Calculated properties

Compound  Symmetry  System  Functional  Remark  Result
AlN  P63mc  ordered alloy with Ca on 1 of 8 Al sites, wurtzite structure, neutral Al7CaN8 cell of symmetry Cm, in tension along [0001], other stresses relaxed  DFT-r2SCAN  the cell distorts with no load, and only one orientation of that was followed  strain energy (at 12.2% tensile strain) 140.7 meV/atom; strain energy (at 12.5% tensile strain) 146.8 meV/atom; strain energy (at 12.8% tensile strain) 153.0 meV/atom
Si (silicon)  Fd-3m  ordered alloy with B on 1 of 32 Si sites, charge-neutral Si31B cell with I-43m symmetry, under [111] uniaxial tensile stress, remaining stresses zero  DFT-r2SCAN  -  strain energy (at 15% tensile strain) 213.0 meV/atom; strain energy (at 16.2% tensile strain) 244.3 meV/atom; strain energy (at 16.9% tensile strain) 260.3 meV/atom